Simulation summary

We ran RPBE on atomic Cl adsorbed on bare NiSi(010), in the setting Pnma, whose b is the shortest axis (surface concentration 0.89E14 cm-2) (remark: the thin slab distorts; the surface is metastable, as it has a lower form) and found that its shortest bond from adsorbate Cl to surface Si is 2.12 Å.
We ran r2SCAN+rVV10 on adsorbed HCl on the clean p(2×2)-reconstructed Si0.5Ge0.5(100) surface with buckled dimers (adsorbed as the whole molecule, 0.82 per square nanometre) (remark: one random arrangement of the alloy; at best metastable, as a reacted form is lower in r2SCAN+rVV10) and found that its shortest bond from adsorbate Cl to surface Si is 2.75 Å and its largest change in Cl-H bond length on adsorption is 0.039 Å.
We ran rev-vdW-DF2 on Cl(ads) on tetragonal MoSi2(112) with Si termination and 9.7 F(ads) per nm² already present (A = 1.24 nm²) (remark: the surface itself rearranges; the layer rearranges into a higher form than its reference, and a lower one may exist; may include a further rebuilding of the surface) and found that its shortest bond from adsorbate Cl to surface Si is 2.08 Å.
We ran rev-vdW-DF2 on CH3Cl* on Si-terminated IrSi(011) (setting with b < a < c) and found that its shortest bond from adsorbate Cl to surface Si is 2.59 Å, its longest C-H bond length within the adsorbate is 1.10 Å and its C-Cl bond length within the adsorbate is 1.81 Å.
We ran rev-vdW-DF2 on atomic Cl adsorbed on Si-terminated MnP-type RhSi(011) (axes b < a < c) and found that its shortest bond from adsorbate Cl to surface Si is 2.10 Å.